Computed values

## CoIn2Li3O6 (C2/m, #12)
PBEsol results
remark: doubtful
average high-frequency dielectric constant: 5.188
direction-averaged n(0): 2.278